Relaxed structures from a DFT study of NO adsorbed on Ru(0001) precovered with 5.9 Cl per nm²

They can include metastable forms and reference structures, such as a clean host or a free molecule. Learned potentials proposed many of the starting structures, and made any amorphous part.

A slab (Cl6NORu64), relaxed in rev-vdW-DF2 with the first 32 atoms held:
72
Lattice="10.8425 0 0 -5.4212 9.3898 0 0 0 22.5" pbc="T T F"
Ru 0 1.565 6
Ru 2.711 1.565 6
Ru 5.421 1.565 6
Ru 8.132 1.565 6
Ru -1.355 3.912 6
Ru 1.355 3.912 6
Ru 4.066 3.912 6
Ru 6.777 3.912 6
Ru -2.711 6.26 6
Ru 0 6.26 6
Ru 2.711 6.26 6
Ru 5.421 6.26 6
Ru -4.066 8.607 6
Ru -1.355 8.607 6
Ru 1.355 8.607 6
Ru 4.066 8.607 6
Ru 1.355 0.783 8.138
Ru 4.066 0.783 8.138
Ru 6.777 0.783 8.138
Ru 9.487 0.783 8.138
Ru 0 3.13 8.138
Ru 2.711 3.13 8.138
Ru 5.421 3.13 8.138
Ru 8.132 3.13 8.138
Ru -1.355 5.477 8.138
Ru 1.355 5.477 8.138
Ru 4.066 5.477 8.138
Ru 6.777 5.477 8.138
Ru -2.711 7.825 8.138
Ru 0 7.825 8.138
Ru 2.711 7.825 8.138
Ru 5.421 7.825 8.138
Ru 5.42 6.258 10.25
Ru -0.01 1.573 10.289
Ru 2.724 1.567 10.262
Ru 5.414 1.567 10.264
Ru 8.151 1.572 10.278
Ru -1.358 3.919 10.286
Ru 1.351 3.915 10.286
Ru 4.064 3.918 10.275
Ru 6.784 3.908 10.274
Ru -2.694 6.234 10.294
Ru 0.004 6.244 10.261
Ru 2.722 6.249 10.275
Ru -4.065 8.602 10.276
Ru -1.352 8.607 10.252
Ru 1.36 8.608 10.267
Ru 4.075 8.603 10.261
Ru 4.049 0.735 12.325
Ru 9.475 0.711 12.338
Ru 1.35 0.802 12.304
Ru 6.753 0.802 12.301
Ru 2.689 3.131 12.323
Ru 5.414 3.112 12.308
Ru 1.384 5.512 12.336
Ru 4.083 5.481 12.331
Ru 6.741 5.506 12.322
Ru -2.679 7.841 12.317
Ru 0.007 7.806 12.297
Ru 5.424 7.795 12.314
Ru 2.74 7.852 12.31
Ru 0.032 3.106 12.419
Ru 8.062 3.104 12.417
Ru -1.333 5.529 12.44
N -1.409 3.881 13.667
Cl 1.437 2.437 14.295
Cl 6.571 2.359 14.29
Cl 5.453 6.186 14.28
Cl 0.279 6.439 14.3
Cl -2.127 9.025 14.375
Cl 3.321 9.026 14.386
O -1.433 3.895 14.888

A slab (Cl6NORu64), relaxed in rev-vdW-DF2 with the first 32 atoms held:
72
Lattice="10.8425 0 0 -5.4212 9.3898 0 0 0 22.5" pbc="T T F"
Ru 0 1.565 6
Ru 2.711 1.565 6
Ru 5.421 1.565 6
Ru 8.132 1.565 6
Ru -1.355 3.912 6
Ru 1.355 3.912 6
Ru 4.066 3.912 6
Ru 6.777 3.912 6
Ru -2.711 6.26 6
Ru 0 6.26 6
Ru 2.711 6.26 6
Ru 5.421 6.26 6
Ru -4.066 8.607 6
Ru -1.355 8.607 6
Ru 1.355 8.607 6
Ru 4.066 8.607 6
Ru 1.355 0.783 8.138
Ru 4.066 0.783 8.138
Ru 6.777 0.783 8.138
Ru 9.487 0.783 8.138
Ru 0 3.13 8.138
Ru 2.711 3.13 8.138
Ru 5.421 3.13 8.138
Ru 8.132 3.13 8.138
Ru -1.355 5.477 8.138
Ru 1.355 5.477 8.138
Ru 4.066 5.477 8.138
Ru 6.777 5.477 8.138
Ru -2.711 7.825 8.138
Ru 0 7.825 8.138
Ru 2.711 7.825 8.138
Ru 5.421 7.825 8.138
Ru 8.147 1.547 10.275
Ru -0.013 1.563 10.274
Ru 2.721 1.571 10.272
Ru 5.43 1.561 10.272
Ru -1.341 3.895 10.267
Ru 1.358 3.907 10.272
Ru 4.07 3.91 10.284
Ru 6.771 3.911 10.27
Ru 2.721 6.247 10.269
Ru -2.703 6.258 10.261
Ru 0.001 6.262 10.261
Ru 5.424 6.26 10.271
Ru -4.079 8.604 10.27
Ru -1.352 8.6 10.259
Ru 1.367 8.621 10.27
Ru 4.079 8.622 10.276
Ru 1.367 0.759 12.303
Ru 4.052 0.756 12.311
Ru 6.743 0.814 12.342
Ru 0.048 3.146 12.342
Ru 2.685 3.15 12.338
Ru 5.421 3.093 12.334
Ru 8.152 3.15 12.298
Ru -1.367 5.47 12.309
Ru 1.346 5.504 12.311
Ru 4.097 5.492 12.334
Ru 6.804 5.473 12.314
Ru -2.704 7.838 12.311
Ru 0.012 7.816 12.313
Ru 2.69 7.822 12.301
Ru 5.411 7.777 12.34
Ru 9.488 0.782 12.607
Cl -2.627 4.754 14.27
Cl 1.262 7.085 14.271
Cl -2.706 9.282 14.271
N 9.485 0.78 14.363
Cl 6.021 1.927 14.393
Cl 1.367 3.188 14.393
Cl 4.801 6.6 14.391
O 9.479 0.777 15.53

A slab (Cl6NORu64), relaxed in rev-vdW-DF2 with the first 32 atoms held:
72
Lattice="10.8425 0 0 -5.4212 9.3898 0 0 0 22.5" pbc="T T F"
Ru 0 1.565 6
Ru 2.711 1.565 6
Ru 5.421 1.565 6
Ru 8.132 1.565 6
Ru -1.355 3.912 6
Ru 1.355 3.912 6
Ru 4.066 3.912 6
Ru 6.777 3.912 6
Ru -2.711 6.26 6
Ru 0 6.26 6
Ru 2.711 6.26 6
Ru 5.421 6.26 6
Ru -4.066 8.607 6
Ru -1.355 8.607 6
Ru 1.355 8.607 6
Ru 4.066 8.607 6
Ru 1.355 0.783 8.138
Ru 4.066 0.783 8.138
Ru 6.777 0.783 8.138
Ru 9.487 0.783 8.138
Ru 0 3.13 8.138
Ru 2.711 3.13 8.138
Ru 5.421 3.13 8.138
Ru 8.132 3.13 8.138
Ru -1.355 5.477 8.138
Ru 1.355 5.477 8.138
Ru 4.066 5.477 8.138
Ru 6.777 5.477 8.138
Ru -2.711 7.825 8.138
Ru 0 7.825 8.138
Ru 2.711 7.825 8.138
Ru 5.421 7.825 8.138
Ru -1.356 3.913 10.245
Ru 0.015 1.562 10.27
Ru 2.718 1.553 10.287
Ru 5.409 1.568 10.265
Ru 8.135 1.562 10.261
Ru 1.366 3.892 10.28
Ru 4.07 3.906 10.28
Ru 6.777 3.916 10.271
Ru -2.703 6.255 10.268
Ru -0.003 6.263 10.277
Ru 2.725 6.262 10.261
Ru 5.428 6.253 10.281
Ru -4.051 8.608 10.281
Ru -1.368 8.621 10.305
Ru 1.358 8.603 10.256
Ru 4.066 8.601 10.265
Ru 6.764 0.802 12.297
Ru 9.492 0.765 12.299
Ru 5.46 3.141 12.332
Ru 8.165 3.147 12.304
Ru -0.047 3.153 12.313
Ru -1.352 5.447 12.314
Ru 1.381 5.463 12.294
Ru 4.054 5.459 12.324
Ru 6.784 5.497 12.332
Ru -2.714 7.754 12.346
Ru 0.024 7.83 12.328
Ru 2.661 7.838 12.326
Ru 5.395 7.832 12.313
Ru 1.288 0.749 12.417
Ru 4.122 0.771 12.441
Ru 2.712 3.169 12.414
N 2.664 1.523 13.665
Cl 10.631 0.042 14.296
Cl 5.727 1.722 14.299
Cl -1.314 3.855 14.28
Cl 2.831 4.721 14.298
Cl -3.518 6.688 14.386
Cl 1.338 7.73 14.376
O 2.662 1.506 14.887

A slab (Cl6NORu64), relaxed in rev-vdW-DF2 with the first 32 atoms held:
72
Lattice="10.8425 0 0 -5.4212 9.3898 0 0 0 22.5" pbc="T T F"
Ru 0 1.565 6
Ru 2.711 1.565 6
Ru 5.421 1.565 6
Ru 8.132 1.565 6
Ru -1.355 3.912 6
Ru 1.355 3.912 6
Ru 4.066 3.912 6
Ru 6.777 3.912 6
Ru -2.711 6.26 6
Ru 0 6.26 6
Ru 2.711 6.26 6
Ru 5.421 6.26 6
Ru -4.066 8.607 6
Ru -1.355 8.607 6
Ru 1.355 8.607 6
Ru 4.066 8.607 6
Ru 1.355 0.783 8.138
Ru 4.066 0.783 8.138
Ru 6.777 0.783 8.138
Ru 9.487 0.783 8.138
Ru 0 3.13 8.138
Ru 2.711 3.13 8.138
Ru 5.421 3.13 8.138
Ru 8.132 3.13 8.138
Ru -1.355 5.477 8.138
Ru 1.355 5.477 8.138
Ru 4.066 5.477 8.138
Ru 6.777 5.477 8.138
Ru -2.711 7.825 8.138
Ru 0 7.825 8.138
Ru 2.711 7.825 8.138
Ru 5.421 7.825 8.138
Ru -0.013 1.561 10.27
Ru 2.713 1.558 10.258
Ru 5.433 1.579 10.269
Ru 8.145 1.58 10.276
Ru -1.369 3.909 10.274
Ru 1.367 3.919 10.272
Ru 4.075 3.909 10.272
Ru 6.792 3.894 10.276
Ru -2.696 6.242 10.266
Ru 0.003 6.254 10.271
Ru 2.715 6.258 10.284
Ru 5.416 6.259 10.271
Ru -4.058 8.605 10.261
Ru -1.354 8.608 10.261
Ru 1.365 8.594 10.269
Ru 4.069 8.608 10.27
Ru 9.477 0.735 12.34
Ru 1.363 0.795 12.31
Ru 4.078 0.773 12.312
Ru 6.755 0.779 12.3
Ru 0.012 3.105 12.302
Ru 2.696 3.103 12.311
Ru 5.388 3.161 12.342
Ru 4.065 5.44 12.334
Ru -1.308 5.492 12.342
Ru 1.329 5.498 12.337
Ru 6.796 5.498 12.298
Ru -2.722 7.816 12.309
Ru 2.742 7.839 12.334
Ru 5.45 7.821 12.315
Ru -0.009 7.852 12.311
Ru 8.132 3.13 12.61
Cl 5.329 0.041 14.27
Cl 1.364 2.237 14.272
Cl -3.977 7.1 14.271
N 8.126 3.129 14.366
Cl 4.663 4.273 14.393
Cl 0.015 5.537 14.393
Cl 3.46 8.94 14.39
O 8.116 3.128 15.533

A slab (Cl6Ru64), relaxed in rev-vdW-DF2 with the first 32 atoms held:
70
Lattice="10.8425 0 0 -5.4212 9.3898 0 0 0 22.5" pbc="T T F"
Ru 0 1.565 6
Ru 2.711 1.565 6
Ru 5.421 1.565 6
Ru 8.132 1.565 6
Ru -1.355 3.912 6
Ru 1.355 3.912 6
Ru 4.066 3.912 6
Ru 6.777 3.912 6
Ru -2.711 6.26 6
Ru 0 6.26 6
Ru 2.711 6.26 6
Ru 5.421 6.26 6
Ru -4.066 8.607 6
Ru -1.355 8.607 6
Ru 1.355 8.607 6
Ru 4.066 8.607 6
Ru 1.355 0.783 8.138
Ru 4.066 0.783 8.138
Ru 6.777 0.783 8.138
Ru 9.487 0.783 8.138
Ru 0 3.13 8.138
Ru 2.711 3.13 8.138
Ru 5.421 3.13 8.138
Ru 8.132 3.13 8.138
Ru -1.355 5.477 8.138
Ru 1.355 5.477 8.138
Ru 4.066 5.477 8.138
Ru 6.777 5.477 8.138
Ru -2.711 7.825 8.138
Ru 0 7.825 8.138
Ru 2.711 7.825 8.138
Ru 5.421 7.825 8.138
Ru 8.145 1.548 10.275
Ru -0.011 1.562 10.274
Ru 2.722 1.567 10.27
Ru 5.432 1.565 10.266
Ru -1.341 3.905 10.27
Ru 1.359 3.901 10.265
Ru 4.07 3.911 10.283
Ru 6.776 3.915 10.272
Ru 2.717 6.249 10.265
Ru -2.704 6.253 10.275
Ru 0.003 6.26 10.268
Ru 5.422 6.26 10.263
Ru -4.071 8.598 10.273
Ru -1.351 8.602 10.268
Ru 1.359 8.616 10.271
Ru 4.078 8.62 10.275
Ru 1.348 0.748 12.316
Ru 4.063 0.769 12.325
Ru 6.777 0.814 12.346
Ru 9.488 0.778 12.326
Ru 0.029 3.116 12.344
Ru 2.689 3.146 12.334
Ru 5.42 3.094 12.331
Ru 8.173 3.136 12.313
Ru -1.364 5.462 12.319
Ru 1.355 5.487 12.32
Ru 4.088 5.484 12.326
Ru 6.779 5.486 12.347
Ru -2.704 7.842 12.318
Ru 0.021 7.814 12.32
Ru 2.693 7.846 12.315
Ru 5.399 7.811 12.341
Cl -2.521 4.639 14.29
Cl 5.12 6.416 14.334
Cl 1.332 7.14 14.273
Cl -2.769 9.291 14.277
Cl 5.899 1.848 14.375
Cl 1.366 3.335 14.375
